Computed values

We ran r2SCAN on Cs₆O₂ClBr (Cmmm) (in the Rb₆O₂ClBr lattice) and found that its compression modulus is 35 GPa.

We ran r2SCAN on copper (Fm3̄m) and found that its compression modulus is 162 GPa. When it is measured, the bulk modulus is 137.8 GPa.

When MgV₂O₄ (Fd3̄m) (in the MgCo₂O₄ lattice) is calculated with PET-OMat-S (machine-learned potential), the compression modulus is 278 GPa.

When W₄MoGe₃ (I4/mcm) is calculated with PBEsol, the compression modulus is 255 GPa.